Computed values

hydroxylated (101) surface of α-cristobalite SiO₂, 4.9 OH nm⁻², all single silanols, reaction Al-O-H* + Hf(NMe2)4 → Al-O-Hf(NMe2)3* + HNMe2 (next cycle's ligand exchange; following O-H* + AlMe3 → O-AlMe2* + CH4 and then O-AlMe2* + H2O → O-AlMe(OH)* + CH4 and then O-AlMe(OH)* + H2O → O-Al(OH)2* + CH4; the grafted Al is bonded to one O and one OH of the surface), periodic surface cell, 1.63 nm²; HSE06-D3(BJ)//r2SCAN+rVV10 (remark: r2SCAN+rVV10 missed its lab check on barriers; a barrierless path may exist; a higher saddle may lie on the way; a lower path may exist; other bonds change too; the starting surface has a lower form); activation barrier (from the adsorbed state): 0.70 eV; transition-state energy (relative to the separated reactants): -1.44 eV; reverse barrier (from the adsorbed products): 0.82 eV
β-Si₃N₄(0001) (OH: 6.0 nm⁻², NH: 6.0 nm⁻²), etch step (*N)2(*NH)SiF + HF(g) → (*N)2SiF2···*NH2 (HF adding across the Si-N back bond (to *NH), with a neighbouring group of the surface as the proton's relay), supercell cross-section 1.50 nm²; HSE06-D3(BJ)//r2SCAN+rVV10 (remark: r2SCAN+rVV10 missed its lab check on barriers; the surface is metastable, as it has a lower form); activation barrier (from the adsorbed state): 1.37 eV